DFT results

At the r²SCAN ΔSCF on r²SCAN+rVV10 geometries level, a surface Al atom (bonded to 4 O and F, and to O of the adsorbate; 1.7 Å below the adsorbate-free surface's top heavy atom) beside intact adsorbed acetic acid on amorphous Al2O3 with 7.2 F per nm² (coverage 0.90 per nm²) (remark: its lab check passed, but had no case like this; one small patch, and a learned potential made the glass; the surface is metastable, as it has a lower form) shows an EB(Al 2p3/2) − EB(substrate Al 2p3/2) of 0.71 eV, an initial-state contribution to the Al 2p3/2 core-level shift relative to the substrate peak of 0.55 eV and a final-state contribution to the Al 2p3/2 core-level shift relative to the substrate peak of 0.16 eV. At the scalar-relativistic LDA level, a neutral Zr atom interacting with a neutral Ba atom in vacuum (lowest electronic state found, relative to the separated-atom limit) (remark: not checked against measurements) shows an interaction energy at a separation of 1.4 Å of 55.19 eV, an interaction energy at a separation of 1.5 Å of 36.47 eV, an interaction energy at a separation of 1.6 Å of 23.81 eV, an interaction energy at a separation of 1.8 Å of 9.313 eV, an interaction energy at a separation of 2 Å of 2.508 eV and an interaction energy at a separation of 2.2 Å of -0.501 eV. According to DD-PBE0 on HSE06 geometries, a pair made of a missing As atom and H in an interstitial position in gallium(III) arsenide (Q = +1, S = 1/2, point group ~Cs) (remark: this charge is never the stable one) has an integrated spin density summed over all As sites of 0.30 electrons, an integrated spin density summed over all Ga sites of 0.61 electrons and an integrated spin density summed over all H sites of 0.09 electrons. At the ωB97M-V/SMD//B3LYP-D4 level, the second transition state in the aqueous cleavage of the Si-N bond of Si(NH2)3-NHSi(CH3)3 (a cluster model of SiCN) by HF2⁻ (3 further explicit waters, etchant at 1 mol/L, associative path; at this point: H transfer) shows a Wiberg bond index of the Si–N bond to the leaving group of 0.59, an IAO atomic charge at the Si centre of 1.75 e and a net atomic charge of the leaving N from IAO population analysis of -1.04 e.